Calculated properties

* an α-In2Se3-type monolayer of In2Se2Te (Se-In-Se-In-Te from the bottom), relaxed from a polar start, fourfold metal below and sixfold above: LDA (remark: not checked against measurements) lattice constant 4.090 Å
* 4-layer GaS with stacking sequence AbbA-BccB-CbbC-AccA, site order: bottom to top, uppercase = anion: rev-vdW-DF2 (remark: not checked against measurements) lattice constant (fixed at the lone layer's) 3.600 Å, electrostatic potential step (vacuum above minus below) 0.0 mV, out-of-plane 2D polarization (positive upward) 0.000 pC/m
* a CuInP2S6-type monolayer of CuInP2Se6, at -4% biaxial strain, relaxed from a polar start, dipole pointing down: LDA (remark: not checked against measurements; it has no polar well) lattice constant 6.051 Å, thickness between its outer atomic planes 3.46 Å, electrostatic potential step (vacuum above minus below) 0.000 V, mean in-plane 2D stress (positive if tensile) -3.41 N/m
* MoS<sub>2</sub> multilayer of 6 layers stacked AbA/CaC/BcB/CaC/AbA/BcB from the bottom up, site order: bottom to top, uppercase = anion: r²SCAN+rVV10 lattice constant (fixed at the lone layer's) 3.171 Å, electrostatic potential step (vacuum above minus below) -56.2 mV, out-of-plane 2D polarization (positive upward) -0.498 pC/m